Computed values

Q: What does r2SCAN+rVV10 give for a Hf atom (in C4H12HfN2; bonded to 2 N, and to 4 O of the surface) of the adsorbed product of the step Hf(NMe2)3* → Hf(NMe2)2* + NMe2* (earlier: Hf(NMe2)4 dissociates at its bond to NMe2) on bare anatase TiO2(101) (coverage 0.86 per nm²) (remark: the product may have lower forms)?
A: The shortest bond length Hf-N is 2.04 Å, the longest bond length Hf-N is 2.24 Å, the shortest bond length Hf-O (to the surface) is 2.07 Å, the longest bond length Hf-O (to the surface) is 2.20 Å and the height above the adsorbate-free surface's top heavy atom is 1.1 Å.

Q: What does DFT-r2SCAN give for Ni at the Σ13 (31-40)[0001] symmetric tilt grain boundary in hcp Ru (one solute atom per 0.83 nm²) (remark: this method missed its lab check)?
A: The segregation energy from a substitutional site in bulk Ru (negative if bound) (most stable site) is -0.63 eV.

Task: estimate the DFT-r2SCAN result for a Ga atom (bonded to 4 O; 3.52 Å from the defect) at an O vacancy holding two H (charge 0; as two H on metals; the missing O was bonded to 2 In and 1 Ga; nearest metals Ga at 1.8 Å, In at 2.1 Å, In at 2.5 Å, Ga at 3.0 Å and Zn at 3.0 Å) in a-In–Ga–Zn–O with cation ratio In:Ga:Zn = 2:3:1 (remark: not checked against measurements; a learned potential made the glass; with the core hole its sign may differ).
Answer: initial-state Ga 1s binding-energy shift (relative to its element's mean in the defect-free film) -0.07 eV and initial-state Ga 1s binding-energy shift (relative to the same atom without the defect) 0.22 eV

Task: estimate the LAK on r2SCAN geometries result for a Zn atom (bonded to 4 O at 1.90 to 2.20 Å) in amorphous In-Zn mixed oxide with a molar In-to-Zn ratio of 1:5 (quenched, defect-free, sample ID 5) (remark: such values missed their lab check; a learned potential made the glass; the sign means little, as η is near 1).
Answer: quadrupole coupling C_Q of ⁶⁷Zn -25.1 MHz

Task: estimate the dielectric-dependent r2SCAN hybrid on r2SCAN geometries result for the full screw dislocation in gallium arsenide (F-43m) (Burgers vector 1/2⟨110⟩, line along ⟨110⟩, core structure: shuffle set, in the middle of a six-membered ring, dipole array with cores 20 Å apart) (remark: not checked against measurements).
Answer: line energy (core and elastic parts) 0.869 eV/Å

Task: estimate the result of a collision-limit estimate on r2SCAN-D4//PBE0-D3(BJ) with Lindemann falloff for the gas-phase reaction Co(Me-amd)2 → Co(Me-amd) + Me-amd (Me-amd: N,N'-dimethylacetamidinate) (remark: not checked against measurements; a ground state's spin is unsure).
Answer: log10 of an upper bound on the rate constant in s⁻¹ (300 °C, in 100 Pa of N2) -14.8

Q: What does r2SCAN with HSE06 band edges give for Ce on Si's site in α-Si3N4 (P31c) (on the 6c site with 4 N neighbours at a mean 1.74 Å) (remark: the carriers may be the host's own; a charge may not be stable; a further charge may be stable; not checked against measurements)?
A: The highest stable charge is 2 e.

Task: estimate the HSE06 on r2SCAN geometries result for tellurium-doped AlAs (F-43m) with a dopant concentration of 3.4×10²⁰ atoms/cm³ (1.56% of the arsenic replaced) (neutral dopants in a periodic supercell, undoped r2SCAN lattice parameters, without SOC) (remark: this method missed its lab check).
Answer: calculated change in the band gap (undoped host with as many electrons in jellium) -0.023 eV, optical effective mass (undoped host with as many electrons in jellium) 0.362 m_e and unscreened plasma energy (undoped host with as many electrons in jellium) 1.14 eV

Q: What does ωB97X-D3(BJ) give for Co(CH2CHCH2)(CO)3 + BCl3 → CoCl(CO)3 + BCl2CH2CHCH2 (gas-phase ligand exchange)?
A: The transition-state entropy at 298 K and 1 bar (relative to the separated reactants, singlet path, step 1 of 2) is -181.3 J/(mol K) and the zero-point contribution to the transition-state enthalpy (relative to the separated reactants, singlet path, step 1 of 2) is 1.7 kJ/mol.

Task: estimate the DFT-HSE06 result for cobalt at a substitutional site in diamond-cubic germanium (at the measured lattice, charge -2, spin 3/2, about Td symmetry, nucleus: Ge with 4 Ge at 2.44 to 2.46 Å, 10.11 Å from the atom with the most spin, mean of 12 alike) (remark: the isotropic part lacks core polarization).
Answer: isotropic ⁷³Ge hyperfine coupling a -0.86 MHz and axial ⁷³Ge hyperfine coupling b (A∥ = a + 2b) -0.04 MHz

Q: What does DFT-r2SCAN give for the 13 O atoms (those within 4 Å of the defect) at an O vacancy holding one H (charge +1; as H on metal; the missing O was bonded to 3 Ga; nearest metals Ga at 1.9 Å, Ga at 1.9 Å, Ga at 2.2 Å, Ga at 3.2 Å and Ga at 3.4 Å) in amorphous Ga2O3 (remark: not checked against measurements; a learned potential made the glass; without the cell's charged background, about 0.2 eV higher per unit of positive charge)?
A: The mean initial-state O 1s binding-energy shift (relative to the same atoms without the defect) is 0.22 eV.

Q: What does RPBE at r2SCAN's lattice give for a boron-on-gallium substitution paired with a tin-on-gallium substitution in α-gallium nitride (q = +1, point group C1)?
A: The mean distance from B to 3 N neighbours (for the defect's B) is 1.641 Å.

Task: estimate the r2SCAN on HSE06 geometries result for an oxygen-on-nitrogen substitution paired with a sulfur-on-nitrogen substitution in wurtzite aluminum nitride (charge +1, spin 1/2, about C1 symmetry, nucleus: Al with 3 N at 1.88 to 1.91 Å and 1 O at 2.04 Å, 2.69 Å from the atom with the most spin) (remark: this charge is never the stable one; the isotropic part lacks core polarization).
Answer: isotropic ²⁷Al hyperfine coupling a 115 MHz and axial ²⁷Al hyperfine coupling b (A∥ = a + 2b) 16.1 MHz

Q: What does binary-encounter-Bethe (BEB) theory on G0W0 levels//ωB97X-D3(BJ) give for gaseous MoSF (name: fluorosulfidomolybdenum) (remark: not checked against measurements)?
A: The total electron-impact ionization cross section at 10 eV is 0.128 Å², the total electron-impact ionization cross section at 12 eV is 0.872 Å², the total electron-impact ionization cross section at 15 eV is 2.40 Å², the total electron-impact ionization cross section at 20 eV is 4.73 Å², the total electron-impact ionization cross section at 30 eV is 7.71 Å² and the total electron-impact ionization cross section at 50 eV is 9.85 Å².

Task: estimate the r2SCAN+rVV10 result for the etch step (*N)(*O)2SiF + HF(g) + HF(g) → (*N)(*O)SiF2 + *OH + HF(g) (HF breaking the Si-O back bond, with a second HF as the proton's relay) on amorphous Si2N2O with surface concentrations [NH2] = 1.7 nm⁻², [OH] = 3.4 nm⁻² and [NH] = 3.4 nm⁻² (at the reacting Si, whose initial neighbours F, O, O and N sit at 1.59, 1.62, 1.62 and 1.70 Å, with cleavage of the 1.62 Å bond, lateral cell area 1.18 nm²) (remark: one patch of a glass that a learned potential made; one site of one small amorphous model; the surface is metastable, as it has a lower form).
Answer: Hirshfeld charge of the reacting Si atom (at the transition state) 0.56 e

Task: estimate the DFT-HSE06 result for a near-interface H interstitial at Al2SiO5 on GaN(0001) (2.8 Å into amorphous Al2SiO5 from interface 2, N face (000-1) of GaN against Al2SiO5, bonded to 1 O at charge +1 and to 1 Al at charge -1) (remark: one site in one model; a metastable level; its depth differs with its charge; this method missed its lab check).
Answer: transition level above valence band of GaN (0/-1) 0.81 eV, transition level below conduction band of GaN (0/-1) 2.40 eV, transition level above valence band of amorphous Al2SiO5 (0/-1) 1.72 eV and transition level below conduction band of amorphous Al2SiO5 (0/-1) 3.99 eV

Q: What does PBEsol ΔSCF on r2SCAN geometries give for arsenic at a substitutional site paired with magnesium at a substitutional site in diamond (carbon) (charge -1, atom: Mg with 9 C at 1.82 to 2.25 Å and 1 As at 2.16 Å, part of the defect) (remark: such values missed their lab check, which had only other elements; one k-point can split like atoms by about 0.3 eV; the frozen core may make Mg's shifts 10 to 20% too large)?
A: The core-level Mg 2p binding-energy shift (relative to Mg on C's site at charge -2) is 2.55 eV.

Q: What does RPBE on r2SCAN geometries give for Mn on Ni's site in Ni2Al3 (P-3m1) (rich limits set by the pure elements or spontaneous vacancies, ignoring other compounds) (remark: not checked against measurements)?
A: The solution energy (Ni-rich, Mn from bulk Mn) is 1.65 eV and the solution energy (Al-rich, Mn from bulk Mn) is 0.16 eV.

Task: estimate the HSE06-D3(BJ)//r2SCAN+rVV10 with a ωB97M-V cluster correction result for the reaction O-InMe2* + glycol → O-InMe(OCH2CH2OH)* + CH4 (co-reactant's ligand exchange; following O-H* + InMe3 → O-InMe2* + CH4; the grafted In is bonded to one O and one OH of the surface) on α-cristobalite SiO2(101) with 4.9 single silanols per nm² (1.63 nm² cell) (remark: not checked against measurements).
Answer: reaction energy (from the separated reactants to the separated products) -0.88 eV, reaction energy (from the separated reactants to the adsorbed products, before desorption) -1.08 eV and desorption energy of the gaseous product 0.20 eV

Q: What does DFT-r2SCAN give for a Ga atom (with a share of the trapped electrons; neighbours O at 1.90, 1.91 and 1.95 Å; nearest metal Ga at 2.50 Å; 1.36 Å from the defect) at an O vacancy (charge 0; the missing O was bonded to 3 Ga; nearest metals Ga at 1.4 Å, Ga at 1.8 Å, Ga at 2.2 Å, Ga at 3.4 Å and Ga at 3.4 Å) in amorphous In-Ga oxide (In:Ga = 1:5) (remark: such values missed their lab check; a learned potential made the glass)?
A: The quadrupole coupling C_Q of ⁷¹Ga is -22.8 MHz and the field-gradient asymmetry η is 0.70.

Task: estimate the DFT-r2SCAN result for interfacial Mg at coincident Cu(001)/TiN(001) (most energetically favourable site, 1 impurity atom per 0.83 nm², cell matching 13:9, misorientation 33.7°, strain on TiN 1.5%/1.5%) (remark: an idealized interface, with no sites tried inside the TiN).
Answer: shortest Mg-Cu distance from the solute 2.56 Å, Bader charge of the Mg solute 1.60 e and Voronoi volume of the Mg solute 14.3 Å³

Q: What does HSE06 (partly with r2SCAN force constants) + T-matrix and Boltzmann transport give for a gold-on-carbon substitution in beta-silicon carbide (q = +1, n_def = 1 × 10²⁰ cm⁻³, no scattering by free carriers) (remark: the same calculation in r2SCAN missed its lab check on dopants that give free carriers; the defect's scattering is probably a little low; rough, as its electronic state depends on the k-points; the force constants are rough)?
A: The reduction of the lattice thermal conductivity at 300 K is 73 % and the added thermal resistivity at 300 K is 5.1 m K/kW.

Q: What does DFT-PBEsol give for Zr solute atom at the [1-10]-axis Σ11 symmetric tilt CSL boundary on the (113) plane of fcc Al (one segregated atom for every 0.93 nm² of boundary) (remark: the same calculation in r2SCAN missed its lab check; may depend on the cell's size)?
A: The segregation energy from a substitutional site in bulk Al (negative if bound) (most stable site) is -0.22 eV.

Q: What does PBE0-D3(BJ)//ωB97X-D3(BJ) give for the gas-phase dissociative electron attachment e⁻ + TeCl(NEt2) → Te(NEt2)⁻ + Cl (remark: not checked against measurements)?
A: The thermochemical threshold energy at 0 K is 1.17 eV.

Q: What does PBEsol on rescaled r2SCAN geometries give for carbon at an interstitial site in silver (Fm-3m) (most favorable site, C 6-fold coordinated to Ag, μ_C referenced to CH4 consumed and H2 formed) (remark: the same calculation in r2SCAN missed its lab check on heats of solution)?
A: The solution energy (without zero-point energy) is 5.09 eV and the solution energy (with zero-point energy from r2SCAN) is 4.52 eV.

Q: What does optB88-vdW//rev-vdW-DF2 give for the SiH3N(CH3)2* → N(CH3)2* + SiH3* step on the ScSi(010) slab with Sc and Si in its terminating layer (bulk axis order c < a < b) (remark: the same calculation in rev-vdW-DF2 missed its lab check; the saddle has no imaginary mode on a rigid slab)?
A: The activation barrier from the adsorbed reactant is 0.25 eV and the energy of the transition state relative to the gas-phase reactant is -1.49 eV.

Q: What does HSE06 at r2SCAN's lattice give for a lithium-on-indium substitution in bixbyite indium oxide (Ia-3) (charge 0, C2 symmetry, local vibrational mode: the highest of 3, mainly a stretch of O-O) (remark: its lab check passed, but had no case like this)?
A: The harmonic wavenumber (80-site cell, one k-point) is 896 cm-1.

Task: estimate the RPBE result for an O vacancy near the interface of GeO2 on Ge(001) (model 2) (1.5 Å into the Ge from interface 1, total charge 0, reaction: Ge-Ge + H2 → Ge-H + H-Ge) (remark: one path at one site in one model; not checked against measurements).
Answer: energy of the initial state relative to the neutral site alone and H2 in the gas 0.30 eV and energy of the transition state relative to the neutral site alone and H2 in the gas 2.75 eV

Task: estimate the rev-vdW-DF2 result for the dissociation of adsorbed CH3CH2I into adsorbed CH2CH2I and H on the Ir(111) surface precovered with 1.9 MeCp ligands per nm² (cell cross-section 1.61 nm^2) (remark: this method missed its lab check on clean surfaces' barriers; the clean surface's cell may differ in width; further bonds break past the saddle).
Answer: energy of the transition state less that on the clean surface, both relative to the gas 0.39 eV

Task: estimate the DFT-r2SCAN result for a freestanding [100]-oriented nanowire, 1.21 nm in diameter, of niobium phosphide (I41md) (24 atoms/cell, cell formula Nb12P12, 300 K, I ∥ wire axis) (remark: not checked against measurements; magnetic here, unlike the bulk, perhaps spuriously; functionals differ widely on its moments; another spin state competes).
Answer: ballistic conductance 5.00 G₀, ballistic conductance per cross-sectional area 0.336 ×10¹⁵ S/m², ratio to the bulk's ballistic conductance per area 5.57, ratio to the bulk's conductivity (at the same constant relaxation time) 3.16 and share of the ballistic conductance in the better-conducting spin channel 59 %

Task: estimate the r2SCAN with semicore states result for a Ga atom (bonded to 4 O at 1.83 to 1.89 Å) in amorphous In-Ga mixed oxide with a molar In-to-Ga ratio of 1:1 (quenched, defect-free, sample ID 7) (remark: such values missed their lab check; a learned potential made the glass).
Answer: quadrupole coupling C_Q of ⁷¹Ga 15.6 MHz

Task: estimate the r2SCAN on r2SCAN+rVV10 geometries result for a Cl atom (bonded to Zr; accepting an H bond from N; one of 4 alike) of intact adsorbed ZrCl4 on NH-terminated TiN(111) (1 ML of NH on the sites of the next N layer) (surface concentration Γ = 1.08 nm⁻²) (remark: an idealized termination).
Answer: Bader charge of Cl (ground state) -0.65 e, Bader charge of Cl (with the core hole, counting its charge) 0.02 e and adsorbate's gain of Bader electrons with the core hole (which overstates the charge transfer) 0.44